{"compound": "Li4MgP2", "space_group": "#166", "method": "r2SCAN", "crystal density [g cm⁻³]": 1.81, "formation energy with respect to competing phases [meV/atom]": 75, "crystal binding energy relative to isolated atoms [eV atom⁻¹]": 2.88}